DFT results

According to BEEF-vdW, Al₂Ba₂CdO₆ in C2/m, no. 12 has an effective mass of electrons of 0.36 m0.
At the WC level, Bi₂S₂Se in Immm, no. 71 (remark: doubtful) shows an effective mass of electrons of 0.16 m0.
According to DFT-PBEsol, H₆IrPbRb in F4̄3m, no. 216 has an effective mass of electrons of 0.57 m0.
According to DFT-PBEsol, MnNiO₆Pd in P312, no. 149 has an effective mass of electrons of 0.99 m0.
At the TASK level, In₂N₄ScY in P4mm, no. 99 shows an effective mass of electrons of 0.38 m0.
At the rev-vdW-DF2 level, Ca₅S₃SeTe in Cm, no. 8 (remark: doubtful) shows an effective mass of electrons of 0.40 m0.
At the r2SCAN+D3(BJ) level, C₄F₁₂P₂ in P1̄, no. 2 (remark: doubtful) shows an effective mass of electrons of 3.89 m0.
At the DFT-PBEsol level, GePb₃Sn₂Te₆ in P1, no. 1 (remark: doubtful) shows an effective mass of electrons of 0.15 m0.
According to DFT-r2SCAN, Na2CdSiSe4 in I-42m has an effective mass of electrons of 0.23 m0.
At the DFT-r2SCAN level, MgHg2Zn3S6 in P3m1 shows an effective mass of electrons of 0.16 m0.
At the DFT-r2SCAN level, AsLi₂O₄Tl in I4̄2m, no. 121 shows an effective mass of electrons of 0.78 m0.
At the WC level, ordered Mg₀.₇₅Zn₀.₂₅Se in R3̄m, no. 166 shows an effective mass of electrons of 0.26 m0.
At the MS1 level, BeMgSe₄Zn₂ in P3m1, no. 156 shows an effective mass of electrons of 0.17 m0.
At the DFT-r2SCAN level, Al₂BNP₂ in Cm, no. 8 (remark: doubtful) shows an effective mass of electrons of 0.32 m0.
According to r2SCAN+D3(BJ)-ATM, AsBiLa₆O₁₂ in R3̄, no. 148 has an effective mass of electrons of 1.82 m0.
According to DFT-r2SCAN, GaHPRb in P3m1, no. 156 has an effective mass of electrons of 0.16 m0.